tetragonal SnO2 (P42/mnm) with 6.25% of the Sn atoms replaced by Nb (1.7×10²¹ cm⁻³), neutral dopants in a periodic supercell, undoped r2SCAN lattice parameters, without SOC by HSE06 on r²SCAN geometries (remark: not checked against measurements) -> mean energy of the majority-spin Nb d level in the conduction band (above the valence band edge) 5.70 eV, bottom of the majority-spin Nb d level in the conduction band (above the valence band edge) 5.44 eV, top of the majority-spin Nb d level in the conduction band (above the valence band edge) 5.87 eV, filling of the majority-spin Nb d level in the conduction band 0.0 %, share on Nb of the majority-spin Nb d level in the conduction band 70 %
InGaZnO4 (space group P2/m), Sb-on-Ga substitution (Sb_Ga), Ga and Zn ordered in rows, charge +2, atom: Ga with 4 O at 1.86 to 1.95 Å, 3.2 Å from the defect by HSE06 ΔSCF on r²SCAN geometries (remark: such values missed their lab check, which had only other elements) -> core-level Ga 2p binding-energy shift (relative to the perfect crystal) 1.07 eV
bare Cu(111) slab, reaction RuO4 → RuO4* (between the inhibitors) at a full inhibitor layer of aniline (bound by aniline → C6H6N* + ½ H2; 5.4 per nm²), less one molecule per cell,, at a gas pressure of 10 Pa, in a 1.48 nm² simulation cell by transition-state theory on optB88-vdW//r²SCAN+rVV10 (remark: not checked against measurements; from a constrained structure, not a true saddle; the adsorbed precursor is ionized, so this holds only at about one per cell; the top may be a constrained point on the way into the layer; with estimated vibrations) -> Arrhenius activation energy of the reaction from the adsorbed state (250 °C) 1.13 eV, log10 of the rate constant of the reaction from the adsorbed state in s⁻¹ (250 °C) 1.1
180-degree domain wall lying in (100) in ferroelectric Pca21 ZrO2, with the tetragonal pattern reversed and the polar layers in register, strained across the polar axis by +1.5% along a and 0% along b by HSE06 on r²SCAN+rVV10 geometries (remark: not checked against measurements) -> wall energy 330.6 mJ/m², barrier for the whole wall to move one step (with oxygen crossing the cation plane) 24.1 mJ/m²
Li3Au (space group Fm-3m), r2SCAN structure by r2SCAN (remark: the lattice has imaginary phonons at 295 K in one or more functionals) -> product ρλ of resistivity and mean free path (constant mean free path) 12.4 ×10⁻¹⁶ Ω m²
InN (space group P63mc), manganese on the indium site at the (10-10) inversion domain boundary (IDB*), charge state -1 by PBEsol on r²SCAN geometries (remark: not checked against measurements; the charge may not stay on the guest) -> segregation energy (on the site nearest the fault plane, negative if bound) -0.079 eV
MgO (space group Fm-3m), F–B complex (F_O–B_Mg), charge +1, Cs symmetry, local vibrational mode: the highest of 3, mainly a stretch of O-B by r2SCAN (remark: its lab check passed, but had no case like this) -> isotope shift of the harmonic wavenumber (¹⁰B in place of ¹¹B at the defect's B) 26.8 cm-1, isotope shift of the harmonic wavenumber (¹⁸O in place of ¹⁶O at an O 1.52 Å from the defect's B) -7.3 cm-1
gaseous ZnEt(NEtMe), name: ethyl(ethylmethylamido)zinc by B2GP-PLYP-D3(BJ)//ωB97X-D3(BJ) (remark: not checked against measurements) -> vertical ionization energy 7.41 eV, adiabatic ionization energy 7.19 eV